[r2SCAN+U+rVV10] TiBr3 [P-1]: net magnetic moment of the monolayer = 1 μB per formula unit, layer thickness between outermost atomic planes = 2.98 Å, bulk interlayer spacing = 6.18 Å, d_min (interlayer, atom to atom) = 3.83 Å